First-principles data

| formula | space group | case | theory | result |
|---|---|---|---|---|
| orthorhombic Ag4Cu intermetallic | No. 63 | - | r²SCAN | lattice constant a 4.006 Å; lattice constant b 20.01 Å; lattice constant c 4.036 Å; density 10.16 g/cm³; mean distance to the nearest neighbour 2.773 Å; shortest distance between two atoms 2.694 Å |
| rhombohedral NaAgTl2F6 (sodium silver thallium fluoride) | No. 146 | O-on-F substitution (2-fold site), 1-in-18 replacement | HSE | lattice constant a 6.185 Å; lattice constant c 16.00 Å; mean distance from the doped site to its 2 nearest neighbours 2.065 Å; change in volume per atom -1.864 % |
| monoclinic HfNb2MoC4 (hafnium niobium molybdenum carbide) | No. 12 | - | r²SCAN | lattice constant a 10.50 Å; lattice constant b 3.166 Å; lattice constant c 5.513 Å; density 9.354 g/cm³; mean distance to the nearest neighbour 2.214 Å; β of the conventional cell 100.0 ° |
| rhombohedral Al6Ge5 (aluminum germanide) | No. 167 | Bi-on-Al substitution, Bi doping level: 4.17% | r²SCAN | lattice constant a 11.57 Å; lattice constant c 11.72 Å; mean distance from the doped site to its 5 nearest neighbours 2.893 Å; change in volume per atom 2.045 % |